Calculated properties

With SOGGA, we obtain for orthorhombic Ag2 Hg1 S2 Sn1 Te2 (Fmm2) a ΔH<sub>f</sub> of -0.12 eV atom⁻¹.
Calculations on Hg3MgZn3Se7 (P1) with GGA-PBEsol yield a ΔH<sub>f</sub> of -0.54 eV atom⁻¹.
With r2SCAN+SOC, we obtain for rhombohedral Al1 As1 Ga1 N1 (R3m) a ΔH<sub>f</sub> of -0.39 eV atom⁻¹.
With MACE-MPA-0 (machine-learned potential), we obtain for trigonal Ge2 In1 La1 (P-3m1) a ΔH<sub>f</sub> of -0.49 eV atom⁻¹.
Calculations on rhombohedral Ga1 La1 Pd2 (R-3m) with r²SCAN yield a ΔH<sub>f</sub> of -0.87 eV atom⁻¹.
With r²SCAN, we obtain for trigonal Cr1 Hf2 N1 (P-3m1) a ΔH<sub>f</sub> of -0.78 eV atom⁻¹.
Calculations on cubic Cu4 Hf1 Zn1 (F-43m) with revTPSS yield a ΔH<sub>f</sub> of -0.16 eV atom⁻¹.
With LDA, we obtain for Tl2LiYI6 (Fm-3m) a ΔH<sub>f</sub> of -1.24 eV atom⁻¹.